| Compound | Symmetry | Case | Functional | Net spin on the atom (in its Voronoi cell) [electrons] | Net s spin on the atom (in its PAW sphere) [electrons] | Net p spin on the atom (in its PAW sphere) [electrons] | Net d spin on the atom (in its PAW sphere) [electrons] |
|---|---|---|---|---|---|---|---|
| diamond cubic Si | Fd-3m | In on Si's site next to interstitial Fe, charge +1, spin 2, about Cs symmetry, nucleus: Si with 4 Si at 2.35 to 2.40 Å and 1 Fe at 2.74 Å, 2.74 Å from the atom with the most spin, mean of 2 alike | HSE | 0.024 | 0.002 | 0.009 | 0.002 |